Computed values

With r2SCAN, we obtain for monoclinic Rb2KMnO3 (C2/m, No. 12) a net spin moment of 0.00 μ_B/atom.